Calculated properties

formula	space group	case	method	remark	result
MgAu6Ge	P4/mmm, No. 123	As replacing Ge, 1 in 4	r2SCAN	-	average distance from the dopant site to its 12 nearest neighbors 2.953 Å; relative change in mean atomic volume 0.032 %
PdCu19	P4/mmm, No. 123	Li replacing Cu (site 3 of 8), 5.26% Li	r2SCAN	-	average distance from the dopant site to its 12 nearest neighbors 2.545 Å; relative change in mean atomic volume 0.309 %
rhombohedral KNbO3	R3m, No. 160	Zr replacing K, 1 in 7	r2SCAN	doubtful: the result may have an error that comes from the set-up or the analysis	average distance from the dopant site to its 12 nearest neighbors 2.694 Å
AuAg	P-6m2, No. 187	Cd replacing Au, 5.56% Cd	r2SCAN	-	average distance from the dopant site to its 12 nearest neighbors 2.920 Å
Co3Ag	P-6m2, No. 187	Mg replacing Ag, 1 in 9	r2SCAN	doubtful: the cells may differ in a second way, such as a distortion that only some of them made, so their differences needn't come from the stated change	average distance from the dopant site to its 12 nearest neighbors 2.692 Å
BaTiO3	C2221, No. 20	Mg replacing Ba (site 1 of 2), 1 in 6	r2SCAN	doubtful: the result may have an error that comes from the set-up or the analysis	average distance from the dopant site to its 12 nearest neighbors 2.702 Å
TaPt4Zn3	P4/mmm	Ga substituting for Zn (site 2 of 2), 16.7% Ga	r2SCAN	-	average distance from the dopant site to its 12 nearest neighbors 2.739 Å; relative change in mean atomic volume 0.477 %
Al5Si	P31m, No. 157	Sb replacing Si, 1 in 12	r2SCAN	-	average distance from the dopant site to its 12 nearest neighbors 2.922 Å; relative change in mean atomic volume 1.408 %